the reaction SiH2Cl2* → SiHCl2* + H* on Si-terminated NbSi2(10-12) precovered with 5.2 I per nm², 1.53 nm² cell / r2SCAN+rVV10//rev-vdW-DF2 (remark: the same calculation in rev-vdW-DF2 missed its lab check on clean surfaces' barriers; the layer rearranges into a higher form than its reference, and a lower one may exist; the barrier may be far too high, as the top wasn't joined to the reactant; any barrier to entering the layer is left out; no saddle, as the path falls straight to the products) / highest energy on the proposed pathway, relative to the vapor-phase reactant -0.11 eV
reaction Rh(CH2CHCHCH2)(Cp)* → Rh(Cp)* + CH2CHCHCH2* on Rh(111) precovered with 12.7 H per nm², simulation cell of 1.57 nm² in the surface plane / optB88-vdW//rev-vdW-DF2 (remark: the same calculation in rev-vdW-DF2 missed its lab check on clean surfaces' barriers; no saddle was found on the path) / highest energy on the proposed pathway, relative to the vapor-phase reactant -0.48 eV
loss of CH3 from surface-bound AlMe2Cp, with both fragments left adsorbed, on Al/Ru-terminated RuAl(110) / RPBE//rev-vdW-DF2 (remark: no saddle was found on the path; the top lies below the separated reactants or products) / highest energy on the proposed pathway, relative to the vapor-phase reactant -1.08 eV
the reaction HCOOH* → COOH* + H* on Mo(321) precovered with 5.4 I per nm², 1.11 nm² cell / optB88-vdW//rev-vdW-DF2 (remark: the same calculation in rev-vdW-DF2 missed its lab check on clean surfaces' barriers; the layer rearranges into a higher form than its reference, and a lower one may exist; any barrier to entering the layer is left out; no saddle, as the path falls straight to the products) / highest energy on the proposed pathway, relative to the vapor-phase reactant -0.22 eV
surface reaction HCOOH* → COOH* + H* over Ru(10-15) at a Me-amd coverage of 2.4 per nm², 1.69 nm² cell, Me-amd: N,N'-dimethylacetamidinate / optB88-vdW//rev-vdW-DF2 (remark: the same calculation in rev-vdW-DF2 missed its lab check on clean surfaces' barriers; any barrier to entering the layer is left out; no saddle, as the path falls straight to the products) / highest energy on the proposed pathway, relative to the vapor-phase reactant -0.69 eV
the reaction Si2H6* → 2 SiH3* on Ni/Si-terminated NiSi(111) precovered with 1.9 Me-amd per nm², 1.54 nm² cell, Me-amd: N,N'-dimethylacetamidinate / optB88-vdW//rev-vdW-DF2 (remark: the same calculation in rev-vdW-DF2 missed its lab check on clean surfaces' barriers; the search may have missed a lower arrangement of the layer; the barrier may be far too high, as the top wasn't joined to the reactant; getting through the layer probably has a higher barrier; no saddle, as the path falls straight to the products) / highest energy on the proposed pathway, relative to the vapor-phase reactant 0.13 eV
Br–H bond cleavage in adsorbed HBr, leaving Br* and H*, on HfN(100) with mixed Hf/N termination / rev-vdW-DF2 (remark: this method missed its lab check; probably too high; no saddle, as the path falls straight to the products; a reactant or product has no intact minimum) / highest energy on the proposed pathway, relative to the vapor-phase reactant -0.52 eV
the reaction Zn(Me-amd)(C2H5)* → Zn(C2H5)* + Me-amd* on Co(0001), Me-amd: N,N'-dimethylacetamidinate / r2SCAN+rVV10//rev-vdW-DF2 (remark: the same calculation in rev-vdW-DF2 missed its lab check; no saddle, as the path falls straight to the products; a reactant or product has no intact minimum) / highest energy on the proposed pathway, relative to the vapor-phase reactant -2.44 eV
dissociation of adsorbed AlCl3 into AlCl2* and Cl* on Al-terminated Al3Ta(110) bearing 8.6 CH3 per nm², simulation cell of 1.4 nm² in the surface plane / rev-vdW-DF2 (remark: this method missed its lab check on clean surfaces' barriers; the layer has a lower arrangement that the search missed; any barrier to entering the layer is left out; no saddle was found on the path) / highest energy on the proposed pathway, relative to the vapor-phase reactant 0.93 eV
reaction Ir(EtCp)(CO)2* → Ir(CO)2* + (EtCp)* on Ir(111) precovered with 5.6 NH per nm², simulation cell of 1.61 nm² in the surface plane / r2SCAN+rVV10//rev-vdW-DF2 (remark: the same calculation in rev-vdW-DF2 missed its lab check on clean surfaces' barriers; the layer has a lower arrangement that the search missed; the barrier may be too high, as the path starts above the reactants' lowest state; the layer rearranges into a higher form than its reference, and a lower one may exist; the search may have missed a lower arrangement of the layer; no saddle, and the path may rise further) / highest energy on the proposed pathway, relative to the vapor-phase reactant -2.40 eV
cleavage of AlClI2* into AlI2* and Cl* on CoAl(110) with Al/Co termination and 6.6 preadsorbed Cl per nm², simulation cell of 0.91 nm² in the surface plane / optB88-vdW//rev-vdW-DF2 (remark: the same calculation in rev-vdW-DF2 missed its lab check on clean surfaces' barriers; the program warned about an electronic state; the layer rearranges into a higher form than its reference, and a lower one may exist; any barrier to entering the layer is left out; no saddle was found on the path) / highest energy on the proposed pathway, relative to the vapor-phase reactant -0.38 eV
the reaction AlI3* → AlI2* + I* on Al/Rh-terminated RhAl(110) precovered with 3.0 PF3 per nm², 1.01 nm² cell / RPBE//rev-vdW-DF2 (remark: the layer rearranges into a higher form than its reference, and a lower one may exist; no saddle, as the path falls straight to the products) / highest energy on the proposed pathway, relative to the vapor-phase reactant -0.35 eV
the reaction AlCl3* → AlCl2* + Cl* on Al-terminated γ-TiAl(110) precovered with 3.7 CH3CH(CH3)O per nm², 1.37 nm² cell / r2SCAN+rVV10//rev-vdW-DF2 (remark: the same calculation in rev-vdW-DF2 missed its lab check on clean surfaces' barriers; the layer rearranges into a higher form than its reference, and a lower one may exist; the search may have missed a lower arrangement of the layer; any barrier to entering the layer is left out; no saddle, as the path falls straight to the products; the slab's lower magnetic state isn't used) / highest energy on the proposed pathway, relative to the vapor-phase reactant -1.82 eV